Computed values

1. HfO2 (Pca21), S on O's site, site 4a at 0.13 0.43 0.36: HSE06 hybrid DFT (+4/+2) thermodynamic transition level above the valence band edge 1.18 eV, (+4/+2) thermodynamic transition level below the conduction band edge 4.90 eV, (+2/0) thermodynamic transition level above the valence band edge 1.97 eV, (+2/0) thermodynamic transition level below the conduction band edge 4.12 eV
2. Cs (Im-3m), (211) surface, ending in Cs over Cs: r2SCAN meta-GGA workfunction 1.9 eV [experiment: Cs (Im-3m): work function = 1.95 eV (approximate value)]
3. diamond-cubic Ge, Sn-S pair (SnGe–SGe): r2SCAN meta-GGA E(d = 4.01 Å) − E(nearest pair) for q = +2 (lowest found) 0.30 eV, E(d = 4.71 Å) − E(nearest pair) for q = +2 (lowest found) 0.33 eV, E(d = 5.68 Å) − E(nearest pair) for q = +2 (lowest found) 0.32 eV
4. MnPd2 (Pnma), neutral Pd vacancy defect (VPd), Wyckoff 4c, x = 0.1, y = 0.25, z = 0.76, palladium-rich: r2SCAN meta-GGA E_f 1.6 eV